Simulation summary

Within hybrid DFT (HSE06), a (100)-oriented LaCuZr₂N₄ surface (Cmcm) (top layer LaCuZr₂N₄, then LaCuZr₂N₄, from the bulk band edges) is found to have an ionization potential (IP) of 3.70 eV.

Within hybrid DFT (HSE06), the (001) surface of TiSnS3 (Pnma) (ending in S over Sn, from the bulk band edges) is found to have an ionization potential (IP) of 5.43 eV.

a (010)-oriented Al(OH)₂I·2H₂O surface (C2/c) (top layer 2 H, then 2 O, from the bulk band edges) was studied in hybrid DFT (HSE06), where its ionization potential (IP) equals 6.86 eV.

The (110) surface of Cs2KTbCl6 (Fm-3m) (ending in 2 Cl over Cs2KTbCl2, from the bulk band edges) was studied in hybrid DFT (HSE06) (remark: 4f levels left out), where its ionization potential (IP) equals 7.89 eV.

The (010) surface of Cu2ZnSiSeS3 (Cm) (ending in CuS over ZnSiSeS, from the bulk band edges) was studied in DFT (r2SCAN), where its ionization potential (IP) equals 5.55 eV.

Within DFT (r2SCAN), a (100)-oriented Cu₂SiSeS₂ surface (Imm2) (top layer Cu₂SiSeS₂, then Cu₂SiSeS₂, from the bulk band edges) is found to have an ionization potential (IP) of 5.03 eV.

Within hybrid DFT (HSE06), a (101)-oriented Sr₃V₂H₂O₅ surface (Immm) (top layer H, then Sr and H, from the bulk band edges) is found to have an ionization potential (IP) of 3.38 eV.

Within r2SCAN+U, a (111)-oriented Sr₂MnTiO₆ surface (Fm3̄m) (top layer half a plane of Mn, then SrO₃, from the bulk band edges) is found to have an ionization potential (IP) of 4.46 eV.

a (112̄0)-oriented CH₃O₃PPb surface (R3̄) (top layer H, then half a plane of H and C, from the bulk band edges) was studied in r2SCAN+rVV10, where its ionization potential (IP) equals 6.35 eV.

Within r2SCAN+rVV10, a (110)-oriented ZnMnAl₄Se₈ surface (P4̄) (top layer ZnAlSe₂ (out of ZnMnAl₂Se₄), then Al₂Se₄, from the bulk band edges) is found to have an ionization potential (IP) of 6.55 eV.

Within hybrid DFT (HSE06), a (010)-oriented Ag₂GeSeS₂ surface (Cmc2₁) (top layer Ag₂Se, then Ge, from the bulk band edges) is found to have an ionization potential (IP) of 6.16 eV.

Within r2SCAN+rVV10, a (010)-oriented C₆H₈MnO₄ surface (C2/c) (top layer MnH₂O₂, then 2 H, from the bulk band edges) is found to have an ionization potential (IP) of 5.09 eV.

The (110) surface of pseudowollastonite-type SrGeO3 (C2/c) (ending in half a plane of SrO2 over O, from the bulk band edges) was studied in hybrid DFT (HSE06), where its ionization potential (IP) equals 7.00 eV.

Within r2SCAN+rVV10, a (103̄)-oriented K₂NdP₂S₇ surface (P2₁/c) (top layer KS (out of K₄S₈), then half a plane of S, PS, Nd, P, half a plane of S, K₃S₇ (out of K₄S₈) and 2 S, from the bulk band edges) (remark: 4f levels left out) is found to have an ionization potential (IP) of 5.50 eV.

a (100)-oriented rubidium tungstate surface (C2/m) (top layer Rb, then O, from the bulk band edges) was studied in hybrid DFT (HSE06), where its ionization potential (IP) equals 5.70 eV.

Within hybrid DFT (HSE06), a (103̄)-oriented LaErS₃ surface (P2₁/m) (top layer S, then Er, ErS, LaS and S, from the bulk band edges) (remark: 4f levels left out) is found to have an ionization potential (IP) of 5.86 eV.

Within hybrid DFT (HSE06), the (001) surface of RbNdW2O8 (C2/c) (ending in O over O and O, from the bulk band edges) (remark: 4f levels left out) is found to have an ionization potential (IP) of 8.23 eV.

a (010)-oriented calcium manganese pyrophosphate surface (P1̄) (top layer 3 O, then Ca, from the bulk band edges) was studied in r2SCAN+U, where its ionization potential (IP) equals 6.77 eV.

Within hybrid DFT (HSE06), a (112̄0)-oriented Ba₆Ni₅O₁₅ surface (R32) (top layer 2 Ba, then BaO₂, from the bulk band edges) is found to have an ionization potential (IP) of 3.82 eV.

The (110) surface of Na2LiGaAs2 (Cmce) (ending in Na over As and Ga, from the bulk band edges) was studied in hybrid DFT (HSE06), where its ionization potential (IP) equals 4.33 eV.

Within hybrid DFT (HSE06), a (100)-oriented NaAu(CN₃S₂)₂·3H₂O surface (P1̄) (top layer HO (out of NSHO₂), then 2 H (out of N₂H₂), 2 N (out of N₂H₂), NSO (out of NSHO₂) and N, from the bulk band edges) is found to have an ionization potential (IP) of 6.07 eV.

Within DFT (r2SCAN), the (010) surface of Sr2Al6O11 (Pnnm) (ending in SrO2 over Sr, from the bulk band edges) is found to have an ionization potential (IP) of 4.76 eV.

The (11-20) surface of Al4B6O15 (R3) (ending in B over O, from the bulk band edges) was studied in hybrid DFT (HSE06), where its ionization potential (IP) equals 9.80 eV.

a (100)-oriented KCa(NH₂)₃ surface (P2₁/c) (top layer half a plane of H, then half a plane of H and N, from the bulk band edges) was studied in hybrid DFT (HSE06), where its ionization potential (IP) equals 4.46 eV.